Computed values

reaction Ru(EtCp)* + O* → Ru* + cyclo[C(CH2CH3)CHCH(O)CHCH]* on Ru(10-11); harmonic transition-state theory on RPBE//rev-vdW-DF2 (remark: the path may rise further; only an estimate, as no saddle converged); log10 of the forward rate constant in site⁻¹ s⁻¹ at 200 °C and unit coverages -14.6; log10 of the forward rate constant in site⁻¹ s⁻¹ at 300 °C and unit coverages -10.1; log10 of the forward rate constant in site⁻¹ s⁻¹ at 400 °C and unit coverages -6.9; log10 of the reverse rate constant in s⁻¹ at 300 °C, per site at unit coverages 6.2